Calculated properties

compound & symmetry & case & method & remark & result & experiment \\
\hline
LaZrPd2 & - & film, in (110) orientation,, slab thickness of about 7 Å, indexed in the ordered cell, La atoms nearest the surface replaced with Sc & PBEsol & - & E_vac − EF 3.73 eV & - \\
PdSnSe4 & C2/m & - & HSE06+D3(BJ) & - & calculated ε(lowest unoccupied) − ε(highest occupied) 0.173 eV & - \\
SnSi6C & No. 8 & (010)-oriented surface, 9.1 Å thick film & LDA & - & E_vac − EF 4.83 eV & - \\
AlB2-type niobium diboride & No. 191 & neutral B-site vacancy, 24-atom supercell, Nb-rich conditions & SCAN & doubtful: it includes the strain energy of another functional's geometry & formation energy -0.68 eV & - \\
Ti4Ir7Ge6 & No. 229 & neutral Ge antisite on the Ir site (6-fold site), 34-atom simulation cell, with respect to the elemental phases & LDA & doubtful: it includes the strain energy of another functional's geometry & formation energy 4.28 eV & - \\
Au3Ag & No. 139 & (100)-oriented surface, 6.1 Å thick film & HSE06 & - & calculated electronic band gap 0.00 eV & - \\
CaPb3Ge2O8 & No. 5 & - & r2SCAN & - & volume per atom 15.3 Å³/atom & - \\
La5YSb6 & No. 12 & (010)-oriented surface, 20.4 Å thick film & r²SCAN+SOC & - & N(E) within ~0.2 eV of EF 0.170 states/eV per atom & - \\
calcium orthovanadate & No. 12 & - & HSE06 & - & ΔEf -2.95 eV per atom & Ca3V2O8 (R3c): formation enthalpy = -3.0156 eV/atom (298 K) \\
NaCdPS4 & I-4 & (100) surface, 9.6 Å film & LDA & - & VBM depth below vacuum 5.72 eV & - \\
AgBS2 & No. 161 & - & r2SCAN & - & calculated largest energy gap near the Fermi level 2.325 eV; calculated ε(lowest unoccupied) − ε(highest occupied) 2.325 eV & - \\
Be2GeSiP4 & No. 82 & - & r2SCAN & - & lattice parameter along the a axis 5.150 Å; cell parameter along the c axis 10.29 Å; mass per unit volume 2.952 g/cm³; ⟨dNN⟩ 2.201 Å; average bond length from P to its 4 closest atoms 2.231 Å & - \\
SrSbS2I & No. 11 & (110)-oriented surface, 8.4 Å thick film & r2SCAN & - & electron affinity χ 3.85 eV & - \\
LaTa2Ru3 & No. 123 & neutral native Ru interstitial, 24-atom simulation cell, with respect to the elemental phases & PET-OMAD-S (machine-learned potential) & - & formation energy 3.67 eV & - \\
Cu2SiSeTe2 & No. 36 & - & BEEF-vdW & doubtful: it includes the strain energy of another functional's geometry & ΔEf -0.09 eV per atom & - \\
Ag2VAsO6 & P-1 & P substituting for As, 1 in 4 & PBEsol & - & calculated largest energy gap near the Fermi level 1.281 eV; calculated ε(lowest unoccupied) − ε(highest occupied) 1.281 eV & - \\
TiVMo2N4 & No. 187 & (11-20)-oriented surface, 7.0 Å thick film & r²SCAN+SOC & - & specific surface energy 2.80 J/m² & - \\
TiBr2I & No. 63 & - & rVV10 & - & N(E) within ~0.4 eV of EF 1.080 states/eV per atom; largest local magnetic moment (spin contribution) 0.132 μB & - \\
ScIrGa2 & - & (110) film, about 8 Å thick (on the ordered crystal's own axes), with Hf for the outermost Sc & PBEsol & - & N(E) within ~0.2 eV of EF 0.497 states/eV per atom & - \\
LaAuGaAl2 & No. 44 & (100)-oriented surface, 4.3 Å thick film & SCAN+rVV10 & doubtful & N(E) within ~0.2 eV of EF 0.500 states/eV per atom & - \\
La4RuCu3 & No. 25 & Zn on the Cu site (next to 7 La and 2 Ru), site fraction 1/12 & HSE06 & - & energy of substitution -0.27 eV & - \\
Li3SbO4 & P2/c & (010) surface, 12.2 Å film & rSCAN & - & calculated min. direct gap 2.598 eV & - \\
2H-ScCuO2 & P63/mmc & Y substituting for Sc, 1 in 8 & HSE06 & - & energy of substitution 0.39 eV & - \\
lithium zinc germanate & No. 31 & (110)-oriented surface, 8.2 Å thick film & r2SCAN & - & VBM depth below vacuum 6.28 eV & - \\
CaZnO2 & Pnma & - & rigid-ion Morse (force field) & - & volume per atom 11.6 Å³/atom & - \\
AuAg12Sn3 & No. 38 & Zn on the Sn site (site 1 of 2), site fraction 1/6 & WC & doubtful: it includes the strain energy of another functional's geometry & energy of substitution 0.02 eV & - \\
zinc(II) selenide & - & B on the Zn site, site fraction 1/16 & PBEsol+D3 & doubtful: it includes the strain energy of another functional's geometry & energy of substitution 3.10 eV & - \\
CdSnWO6 & No. 102 & (100)-oriented surface, 9.7 Å thick film & r²SCAN+rVV10 & - & specific surface energy 1.19 J/m² & - \\
Zr3NbGa2C2 & No. 156 & (11-20)-oriented surface, 4.9 Å thick film & r2SCAN & - & N(E) within ~0.2 eV of EF 0.628 states/eV per atom & - \\
gray arsenic & No. 166 & substitutional Sn, site fraction 1/54 & rVV10 & doubtful & energy of substitution -0.04 eV & - \\
Mg4Ta3MnN8 & No. 166 & neutral Mg antisite on the Ta site, 32 atoms/cell & r²SCAN+rVV10 & - & N(E) within ~0.4 eV of EF 0.180 states/eV per atom; spin polarisation of the electronic states near the Fermi level 40.09 %; net magnetic moment of the simulation cell (spin only) 7.761 μB; largest local magnetic moment (spin contribution) 3.907 μB & - \\
Zr5Te6 & No. 164 & Sb on the Zr site (site 1 of 4), site fraction 1/15 & MACE-MPA-0 (machine-learned potential) & - & energy of substitution 2.62 eV & - \\